adsorbed AlClI3 on Al-terminated NiAl(100) | rev-vdW-DF2 (remark: an adsorbate has partly split; some starts fell apart, so it may be short-lived) | net Bader charge on the adsorbate: -2.27 e | work function change on adsorption (one adsorbate per 1.0 nm²): 0.14 eV | highest harmonic wavenumber of the adsorbate: 282 cm-1